First-principles data

When the S-vacancy pair (S_C–V_C) in diamond (carbon) (total spin moment of 1 μB in the -1 charge state and 0 μB in the -2 charge state) is calculated with hybrid DFT (HSE06) (remark: such energies were too low in their lab check), the vertical emission energy if radiative (electron capture at charge -1) is 0.51 eV, the vertical photoionization energy (electron release from charge -2) is 0.87 eV, the vertical emission energy if radiative (hole capture at charge -2) is 4.42 eV and the vertical photoionization energy (hole release from charge -1) is 4.79 eV.
We ran DFT (r2SCAN) on the Mg-Si pair (Mg_Si–Si_N) in β-trisilicon tetranitride (3-coordinate N site, mean N–Si bond length 1.73 Å, spin-only moments 1 μB (charge +2) and 0 μB (charge +1), charge +2 in a higher-lying local minimum) (remark: such energies were too low in their lab check) and found that its vertical emission energy if radiative (electron capture at charge +2) is 2.87 eV and its vertical photoionization energy (hole release from charge +2) is 2.12 eV.
When the vacancy-vacancy pair (V_O–V_O) in ordered Hf0.5Zr0.5O2 (Pc) (Hf2Zr2-coordinated O site (⟨d⟩ 2.19 Å) and Hf2Zr2-coordinated O site (⟨d⟩ 2.19 Å), net magnetization 1 μB at charge -1, 0 μB at charge -2, charge -2 in a metastable form) is calculated with HISS (remark: one charge is never the lowest (negative U); the host also self-traps holes; such values missed their lab check), the vertical emission energy if radiative (hole capture at charge -2) is 5.21 eV.
We ran hybrid DFT (HSE06) on the Ge-Pt pair (Ge_Si–Pt_Si) in c-elemental silicon (total spin moment of 1 μB in the +1 charge state and 0 μB in the 0 charge state) (remark: the spin is unsure; the pair isn't bound at some charges; such energies were too low in their lab check) and found that its vertical emission energy if radiative (electron capture at charge +1) is 0.58 eV, its vertical photoionization energy (electron release from charge 0) is 0.92 eV, its vertical emission energy if radiative (hole capture at charge 0) is 0.22 eV and its vertical photoionization energy (hole release from charge +1) is 0.55 eV.